| Formula | Case | Functional | ⁹¹Zr quadrupole coupling constant C_Q [MHz] | ∫(ρ↑ − ρ↓) dV over the atom's Voronoi cell [electrons] |
|---|---|---|---|---|
| monoclinic zirconium dioxide | Ge incorporated on the Zr sublattice neighboring Ge incorporated on the Zr sublattice, charge +1, spin 1/2, about Ci symmetry, nucleus: Zr with 7 O at 2.01 to 2.31 Å, 2.26 Å from the atom with the most spin, mean of 2 alike | r2SCAN on HSE06 geometries | -35.2 | -0.002 |